First-principles data

Within PBE, trigonal Zn$_{6}$SSe$_{3}$Te$_{2}$ (P3m1, #156) (at 4.5 GPa) is found to have a lattice parameter along the a axis of 4.029 Å, a length of lattice vector c of 19.75 Å, a crystallographic density D$_{x}$ of 5.482 g/cm3, an average distance from each atom to its closest neighbor of 2.425 Å, a shortest bond length from Te to its first coordination sphere of 2.547 Å and a maximum first-shell bond length around tellurium of 2.601 Å.
Within PBE+U, orthorhombic NiMg$_{3}$Rb$_{4}$F$_{12}$ (Cmmm, #65) is found to have a lattice parameter along the a axis of 8.247 Å, a lattice parameter b of 16.49 Å and a length of lattice vector c of 4.127 Å.